Simulation summary

Ti2TaMoNb2C6 in C2, -0.5% biaxial strain in the (001) plane by DFT (r2SCAN) => longest distance from Ti to its first shell of neighbours 2.206 Å, strain normal to the (001) plane 0.307 %
NaIn3P2Te2 in P-4m2 by DFT-PBEsol (remark: without LO-TO splitting) => top optical phonon 305 cm⁻¹